Computed values

Compound; Functional; Remark; Bond dissociation energy D_0 [eV]
dissociation of gaseous FeO(OH)2 into FeO(OH) and OH; ωB97M-V//ωB97X-D3(BJ); "not checked against measurements; the double hybrid and the other functionals disagree; a ground state's spin is unsure"; 2.79
unimolecular decomposition of ZnHBr(g) to ZnH(g) and Br(g); CCSD(T)//ωB97X-D3(BJ); not checked against measurements; 4.14
dissociation of gaseous Hf(SiH3)Cl3 into HfCl3 and SiH3; B2GP-PLYP-D3(BJ)//ωB97X-D3(BJ); not checked against measurements; 2.71
the gas-phase dissociation GeH3(OiPr) → GeH2(OiPr) + H; ωB97M-V//ωB97X-D3(BJ); not checked against measurements; 3.45
gas-phase dissociation AlMeI → AlI + CH3; r2SCAN-D4//ωB97X-D3(BJ); not checked against measurements; 1.65
the gas-phase dissociation V(NMe2) → V + NMe2; CCSD(T)//ωB97X-D3(BJ); "not checked against measurements; a ground state's spin is unsure"; 2.98
unimolecular decomposition of SnOCl(g) to SnCl(g) and O(g); B2GP-PLYP-D3(BJ)//ωB97X-D3(BJ); not checked against measurements; 3.29
gas-phase dissociation Mg(NMe2)(OH) → Mg(NMe2) + OH; ωB97M-V//ωB97X-D3(BJ); not checked against measurements; 4.71